KNaGa2Sb8 (space group Pmn21, orthorhombic), temperature: 600, bands: hse06, carriers: electrons, doping: 19 | AMSET without the carriers' screening of phonons (r2SCAN's bands fitted to HSE06's, with spin-orbit coupling) | inverse electron lifetime due to polar phonons in the impurity-free crystal at 600 K 54.5 per ps | n-type Seebeck coefficient S (10¹⁹ cm⁻³, 600 K, AMSET) -375 uV/K
PdBr2 (space group Pnnm, orthorhombic), temperature: 600, bands: hse06, carriers: electrons, doping: 19 | AMSET without the carriers' screening of phonons (r2SCAN's bands fitted to HSE06's, with spin-orbit coupling) | inverse electron lifetime due to polar phonons in the impurity-free crystal at 600 K 124.2 per ps | n-type Seebeck coefficient S (10¹⁹ cm⁻³, 600 K, AMSET) -648 uV/K